DFT results

formula; case; theory; remark; result
clean Al(111) surface; F atom (bonded to Al of the surface) of reacted ClF3 (split into Cl (on Al) and 3 × F (on Al)), coverage 0.91 per nm²; r2SCAN+rVV10; other products may be lower; "bond length F-Al (to the surface) 1.65 Å; height above the adsorbate-free surface's top heavy atom 3.3 Å"
AlN(0001), with three F for every four top Al atoms; "surface F atom (bonded to Al; level with the adsorbate-free surface's top heavy atom; one of 5 alike) beside intact adsorbed AlCl3, coverage 1.00 per nm²"; r2SCAN+rVV10; "the slab has an unscreened polarization field; partly dissociated, with a bond stretched by over 18%; at best metastable, as a reacted form is lower; a bond of the surface opens"; bond length F-Al 1.65 Å